Computed values

Na2MoWIn4F12 (I4/mmm)
functional: PBEsol
remark: doubtful: two programs disagree under PBEsol
net magnetic moment μ: 0.08 μ_B/atom